Computed values

| crystal | space group | case | method | remark | quadrupolar coupling constant C$_Q$ for nitrogen-14 [MHz] | net spin within the atom's Voronoi cell [electrons] |
|---|---|---|---|---|---|---|
| disilicon dinitride oxide | Cmc2$_1$ | F$_\text{O}$–Al$_\text{Si}$, charge -1, spin 1/2, about C1 symmetry, nucleus: N with 3 Si at 1.72 to 1.75 Å, 1.75 Å from the atom with the most spin | r2SCAN on HSE06 geometries | this charge is never the stable one | -2.30 | 0.022 |
| 2H-aluminum nitride | - | Hf$_\text{Al}$–Hf$_\text{Al}$, charge +1, spin 1/2, about Cs symmetry, nucleus: N with 2 Al at 1.85 to 1.87 Å and 2 Hf at 2.05 Å, 2.05 Å from the atom with the most spin | r2SCAN on HSE06 geometries | - | 0.89 | 0.068 |
| wurtzite gallium nitride | - | Ta$_\text{Ga}$, charge +1, spin 1/2, about Cs symmetry, nucleus: N with 3 Ga at 1.98 Å and 1 Ta at 2.05 Å, 2.05 Å from the atom with the most spin | r2SCAN on HSE06 geometries | - | -0.96 | 0.048 |
| BN | F-43m | Ni on B's site, charge 0, spin 3/2, about Td symmetry, nucleus: N with 4 B at 1.55 to 1.57 Å, 3.97 Å from the atom with the most spin, mean of 12 alike | r2SCAN on HSE06 geometries | - | -0.24 | 0.018 |